Calculated properties

GGA-PBEsol run on Ti2Si (I4/mcm, no. 140), partner: Cu(111), face: (1 1 0) finished: PBEsol-calculated adhesion work with the copper (111) surface = 3.66 J m⁻², PBEsol wetting ratio with Cu(111) = 1.11